## Mo₂PtSe₆ (C2/m, No. 12)
PBEsol+DMFT results
largest lasting moment of a d shell in the paramagnet: 0.029 μB
largest instantaneous moment of a d shell: 1.735 μB
mass enhancement of the quasiparticles: 1.046

## Zr4HfC4 (I4/m)
DFT (PBEsol) results
lowest optical phonon at the zone centre (negative if imaginary): 133.1 cm⁻¹

## HfSe₂Ta₂Te₆Ti (P1, No. 1)
OFR2 results
remark: doubtful: it includes the strain energy of another functional's geometry
formation energy: -0.7 eV per atom

## C₇H₁₀O₅ (P1, No. 1)
GAM results
remark: doubtful: it includes the strain energy of another functional's geometry
formation energy: -0.5 eV per atom